DFT results

Q: What does HSE06 give for MgSnPb3Se5 (space group Cm)?
A: The enthalpy of mixing ΔH_mix from the C2/m end members MgPb4Se5 and MgSn4Se5 is -0.965 meV per atom.

Q: What does r2SCAN+rVV10 give for MgSn2Pb2Se5 (space group Cm) (remark: doubtful: it includes the strain energy of another functional's geometry)?
A: The enthalpy of mixing ΔH_mix from the C2/m end members MgPb4Se5 and MgSn4Se5 is 1.661 meV per atom.